When wurtzite AlN with B on 16.7% of the cation sites, with the dopants filling adjacent basal planes in turn (stress-free, Al40B8N48 cell, lowest unconstrained path found for polarization reversal in 48 formula units) is calculated with HSE06 on r2SCAN+rVV10 geometries (remark: not checked against measurements), the activation barrier for ferroelectric switching is 78.2 meV per formula unit.
When vacancy-compensated Mg-doped Pca2₁ Hf$_{0.5}$Zr$_{0.5}$O$_{2}$, Mg on 3.12% of cation sites and vacancies on 1.56% of O sites (ε = 0% (biaxial), (111) film, Zr$_{16}$Hf$_{15}$MgO$_{63}$ SQS supercell, uniform P reversal, spacer and polar layers trading places) is calculated with r2SCAN+rVV10 (remark: not checked against measurements), the activation barrier for ferroelectric switching is 57.8 meV per formula unit, the energy of the switched state relative to the initial state, with the dopant sites unchanged is 18.0 meV per formula unit, the switched charge density along c divided by two (P$_{s}$) is 50.4 μC cm⁻² and the spontaneous polarization P$_{s}$ perpendicular to the film plane is 29.4 μC cm⁻².
When charge-compensated wurtzite Al$_{0.83}$Sc$_{0.17}$N with 4.17% of the cation sites and 4.17% of the N sites vacant (0 GPa, one Al$_{38}$Sc$_{8}$N$_{46}$ quasirandom supercell, lowest of the unconstrained ferroelectric switching paths found, 48 formula units) is calculated with HSE06 on r2SCAN+rVV10 geometries (remark: not checked against measurements), the activation barrier for ferroelectric switching is 45.6 meV per formula unit.
When polar orthorhombic (Pca21) Hf$_{0.5}$Zr$_{0.5}$O$_{2}$ with Gd on 6.25% of the cation sites and Ta on 6.25% of the cation sites (zero stress, single Hf$_{14}$Zr$_{14}$Gd$_{2}$Ta$_{2}$O$_{64}$ SQS, homogeneous polarization switching via the tetragonal phase) is calculated with PBEsol (remark: not checked against measurements; probably an upper bound), the activation barrier for ferroelectric switching is 48.2 meV per formula unit.
We ran r2SCAN on Gd/F co-substituted polar orthorhombic ZrO$_{2}$, Gd at 6.25% of the cation sublattice and F at 3.12% of the anion sublattice (zero stress, single Zr$_{30}$Gd$_{2}$O$_{62}$F$_{2}$ SQS, homogeneous polarization switching via the tetragonal phase) (remark: not checked against measurements) and found that its activation barrier for ferroelectric switching is 36.6 meV per formula unit, its energy of the switched state relative to the initial state, with the dopant sites unchanged is 6.0 meV per formula unit and its switched charge density along c divided by two (P$_{s}$) is 47.4 μC cm⁻².
We ran PBEsol on AlN (wurtzite), In content 16.7% of cation sites ((0001) film, biaxial strain ε = 0%, one Al$_{40}$In$_{8}$N$_{48}$ quasirandom cell, lowest-lying unconstrained +P to −P path found, 48 f.u.) (remark: not checked against measurements) and found that its activation barrier for ferroelectric switching is 99.5 meV per formula unit.
We ran PBEsol on Ti-doped polar orthorhombic HfO$_{2}$ (Pca2₁) with Ti on 6.25% of cation sites (zero stress, single Hf$_{30}$Ti$_{2}$O$_{64}$ SQS cell, homogeneous polarization switching with polar and spacer layers interchanged) (remark: not checked against measurements) and found that its activation barrier for ferroelectric switching is 69.5 meV per formula unit, its energy of the switched state relative to the initial state, with the dopant sites unchanged is 0.0 meV per formula unit and its switched charge density along c divided by two (P$_{s}$) is 54.5 μC cm⁻².
We ran PBEsol on polar orthorhombic (Pca21) Hf0.5Zr0.5O2 with Gd on 12.5% of the cation sites, Si on 6.25% of the cation sites and compensating vacancies on 3.12% of the O sites (stress-free, one quasi-random Hf13Zr13Gd4Si2O62 cell, uniform polarization reversal with oxygen crossing the cation planes, through Pbcm) (remark: not checked against measurements; a more distorted form of the stress-free polar phase is lower) and found that its activation barrier for ferroelectric switching is 168.0 meV per formula unit, its energy of the switched state relative to the initial state, with the dopant sites unchanged is 30.7 meV per formula unit and its switched charge density along c divided by two (P$_{s}$) is 71.4 μC cm⁻².